Crystal & System & Theory & Remark & Surface-normal component of the infrared intensity per cell [km/mol] \\
\hline
α-cristobalite SiO2(101) with 4.9 single silanols per nm² & band of the bend of OH bonded to Hf and Si (the higher in wavenumber of 2 such; one mode per cell) at the reacting site after the step Ta-O-H* + HfCl4 → Ta-O-HfCl3* + HCl (earlier: TaCl5 binds at O-H and loses Cl as HCl, then H2O replaces the grafted group's Cl with OH, releasing HCl (four times)), 1.6 nm² cell & rev-vdW-DF2 & not checked against measurements; the product may have lower forms & 110 \\